{"compound": "CrCsSb2S7", "space_group": "C2, no. 5", "method": "HSE06", "mean distance from the Sb site to its 4 nearest neighbours [Å]": 2.344}
{"compound": "Sb2B2PAs3", "space_group": "Cm, no. 8", "method": "r2SCAN", "mean distance from the Sb site to its 4 nearest neighbours [Å]": 2.952}
{"compound": "Ba3Sb2P4", "space_group": "C2/c, no. 15", "method": "r2SCAN", "mean distance from the Sb site to its 4 nearest neighbours [Å]": 2.805}
{"compound": "In4GaAlSb6", "space_group": "Cm", "method": "r2SCAN", "mean distance from the Sb site to its 4 nearest neighbours [Å]": 2.783}